Simulation summary

Task: estimate the HISS result for the (10-10) surface plane of Ti<sub>6</sub>PtTe<sub>2</sub> [P-62m] (t<sub>film</sub> = 6.2 Å) (remark: doubtful: it includes the strain energy of another functional's geometry).
Answer: surface energy per unit area 1.44 J/m2

Q: What does MACE-MPA-0 (machine-learned potential) give for the (10-10) surface of IrNi5 [P-62m] (7.5 Å film)?
A: The surface energy per unit area is 2.35 J/m2.

Task: estimate the HISS result for the (100) surface of Rb2NaLaF6 [I4/m] (6.3 Å film) (remark: doubtful: it includes the strain energy of another functional's geometry).
Answer: surface energy per unit area 0.28 J/m2

Task: estimate the DFT-HSE06 result for the (10-10) surface plane of Ti<sub>2</sub>InN [P6<sub>3</sub>/mmc] (t<sub>film</sub> = 10.6 Å) (remark: doubtful: it includes the strain energy of another functional's geometry).
Answer: surface energy per unit area 2.32 J/m2

Q: What does DFT-r2SCAN give for the (110) surface plane of HfZrAuAg [P4mm] (t<sub>film</sub> = 4.9 Å)?
A: The surface energy per unit area is 1.59 J/m2.

Q: What does DFT-PBEsol give for the (010) surface plane of Pb<sub>2</sub>HgS<sub>3</sub> [C2/m] (t<sub>film</sub> = 14.8 Å)?
A: The surface energy per unit area is 0.22 J/m2.

Q: What does HSE12s give for the (10-10) surface plane of SrZn<sub>2</sub> [P6<sub>3</sub>/mmc] (t<sub>film</sub> = 10.0 Å) (remark: doubtful: it includes the strain energy of another functional's geometry)?
A: The surface energy per unit area is 0.50 J/m2.

Q: What does PET-OMat-S (machine-learned potential) give for the (110) surface of HgTl [Pm-3m] (5.3 Å film)?
A: The surface energy per unit area is 0.21 J/m2.